According to DFT-PBEsol, C solute atom in the [001]-tilt Σ5 (210) symmetric grain boundary of bcc W (one solute atom per 0.90 nm²) (remark: only its sign in r2SCAN was checked against measurements) has a Δ(2γ_int) per solute atom in the Rice-Wang model, solute at its most stable site on either fracture surface (negative = embrittling) of -0.46 eV.
According to harmonic transition-state theory on r2SCAN+rVV10//rev-vdW-DF2, the reaction CH3CH2I* → CH3CHI* + H* on Mo(110) precovered with 5.3 Br per nm² (1.12 nm² cell) (remark: the same calculation in rev-vdW-DF2 missed its lab check on clean surfaces' barriers; the layer rearranges into a higher form than its reference, and a lower one may exist; the path may rise further; only an estimate, as no saddle converged; further bonds break past the saddle) has a log10 kf(200 °C) in s⁻¹ of -9.4, a log10 kf(300 °C) in s⁻¹ of -5.4 and a log10 kf(400 °C) in s⁻¹ of -2.6.
At the BEEF-vdW on rev-vdW-DF2 geometries level, an ordered monolayer of the amine C8H19N (R-NH2 → RNH2*, R = octyl) on adsorbate-free AlN(10-10) (4.32 molecules per nm², 2 per cell) (remark: not checked against measurements; protons moved, so the layer isn't quite the equation's product) shows a monolayer formation energy per molecule from the uncoated substrate and the vapor (negative values favorable) of -2.70 eV.
According to DD-r2SCAN + one-dimensional multiphonon theory with HSE06 coupling, an O vacancy neighboring substitutional C on the O site (V_O–C_O) in alpha-aluminum(III) oxide (space group R-3c) (net spin 1 μB at charge -1 and 0 μB at charge -2, in a metastable form at charge -2) (remark: such values missed their lab check badly, and real capture can be far faster) has an electron capture cross section by direct multiphonon emission at room temperature for the defect in charge state -1 of 6.3e-22 cm².
According to rev-vdW-DF2, elimination of the cyclopentadienyl ligand from surface-bound Al(CH3CH(CH2)CH3)2(cyclopentadienyl), leaving Al(CH3CH(CH2)CH3)2* and cyclopentadienyl* on the Al-terminated (10-11) face of Ni2Al3 has an Al-C bond length in the transition state (breaking bond) of 2.66 Å, a magnitude of the imaginary vibrational wavenumber at the saddle point, slab kept rigid of 60 cm⁻¹, a Q_ads^TS (Bader, net) of -1.84 e and a ZPVE correction to the forward barrier height of 0.02 eV.
According to r2SCAN+rVV10, rocksalt-structured GaN with 4.17% of its cation sites taken by Sr and 4.17% by Hf (stress-free, one quasi-random Ga44Sr2Hf2N48 cell) has an effective coordination number of Ga of 5.7, a mean Ga bond length of 2.112 Å, an effective coordination number of Hf of 6.0, a mean Hf bond length of 2.185 Å, an effective coordination number of Sr of 6.0 and a mean Sr bond length of 2.385 Å.
At the DFT-r2SCAN level, an In atom (bonded to 6 O at 2.14 to 2.40 Å) in indium zinc oxide (amorphous, 2 In per 1 Zn) (defect-free, quenched sample 7) (remark: such values missed their lab check, which had only other elements; a learned potential made the glass) shows a nuclear quadrupole interaction constant C_Q(¹¹⁵In) of 170 MHz and an electric field gradient asymmetry parameter of 0.30.
At the PBEsol ΔSCF on HSE06 geometries level, an O atom (bonded to 3 Al at 1.81 to 1.95 Å; 2.6 Å from the defect's centre; 3.1 Å into the amorphous Al2O3 from the interface at the Ga face (0001) of GaN) at an O vacancy (charge 0; 1.1 Å into the amorphous Al2O3 from the interface at the Ga face (0001) of GaN) in a stack of Al2O3-covered GaN(0001) (remark: atoms' shifts narrowly missed their lab check; one small model of the interface; the glass has partly ordered) shows an O 1s core-electron binding energy shift (ΔCEBE), zeroed at the interior average of the amorphous Al2O3 film without the defect of -0.43 eV, an initial-state component of the O 1s binding-energy shift, referenced to the average peak position inside the pristine a-Al2O3 of -0.01 eV and an O 1s binding energy shift arising from final-state effects, relative to the average line inside the amorphous Al2O3 in the absence of the defect of -0.42 eV.
At the DFT-r2SCAN level, an O atom (bonded to 3 In and 1 Zn; 3.07 Å from the defect) at an O vacancy holding two H (charge 0; as two H on metals; the missing O was bonded to 3 In; nearest metals In at 1.8 Å, In at 2.2 Å, In at 2.3 Å, In at 3.1 Å and In at 3.3 Å) in amorphous In-Zn oxide (In:Zn = 5:1) (remark: such values missed their lab check; a learned potential made the glass; includes a lasting rearrangement of the glass; the sign means little, as η is near 1) shows a C_Q (e²qQ/h) of ¹⁷O of -2.90 MHz and an electric field gradient asymmetry parameter of 0.90.
At the r2SCAN+rVV10 level, the reaction O-H* + WCl5 → O-WCl4* + HCl (first ligand exchange) on hydroxylated m-HfO2(-111) (2.3 terminal OH nm⁻², 2.3 bridging OH nm⁻²) (1.31 nm² cell) shows a zero-point vibrational energy (ZPVE) correction to the TS energy, relative to the separated reactants of -0.11 eV and a change in zero-point energy from the separated reactants to the separated products of -0.10 eV.
At the DFT-r2SCAN level, rhodium monosilicide (RhSi) (space group P213) (B20 structure, in tension along [110], other stresses relaxed) shows a lateral strain ε_lat normal to the plane containing the load axis and [001] at 1% longitudinal tensile strain of -0.3 %, a lateral strain ε_lat normal to the plane containing the load axis and [001] at 2.5% longitudinal tensile strain of -0.6 %, a lateral strain ε_lat normal to the plane containing the load axis and [001] at 5% longitudinal tensile strain of -1.2 %, a lateral strain ε_lat normal to the plane containing the load axis and [001] at 7.5% longitudinal tensile strain of -1.7 %, a lateral strain ε_lat normal to the plane containing the load axis and [001] at 10% longitudinal tensile strain of -2.3 % and a lateral strain ε_lat normal to the plane containing the load axis and [001] at 10.8% longitudinal tensile strain of -2.5 %.
According to LAK with a full core hole on r2SCAN geometries, an O atom (of a hydroxyl; neighbours Zn at 1.97 Å (which has 4 O), Zn at 2.07 Å (4 O), In at 2.27 Å (5 O); H at 0.969 Å; 0.97 Å from the defect) at interstitial H (charge +1; as a hydroxyl; nearest metals Zn at 2.4 Å, Zn at 2.5 Å, Zn at 2.7 Å, In at 2.8 Å and Zn at 3.0 Å) in indium zinc oxide (amorphous, 1 In per 3 Zn) (1 eV broadening, energy scale calibrated to ZnO's measured peak) (remark: such values missed their lab check; a learned potential made the glass) has an O K-edge XANES onset energy at σ = 0.25 Mb of 533.14 eV, an E_centroid (O K-edge XAS, 528–548 eV) of 539.24 eV, an E_peak (O K-edge XAS, peak 1 of 2) of 535.8 eV and an energy of the 2nd of 2 peaks in the O K-edge XANES of 538.5 eV.